{"formula": "Zr2AgSe4", "sg": "I41/amd", "case": "Au dopant on an Ag site (Au_{Ag}), 1 out of 4", "xc": "GFN1-xTB (tight binding)", "electronic DOS in a window of about ±0.4 eV centered on the Fermi energy [states/eV per atom]": 1.938}
{"formula": "Ca5Mg", "sg": "P4/mmm", "case": "neutral Ca vacancy defect (Vac_{Ca}) (site 3 of 3), 24-atom simulation cell", "xc": "LDA", "electronic DOS in a window of about ±0.4 eV centered on the Fermi energy [states/eV per atom]": 1.129}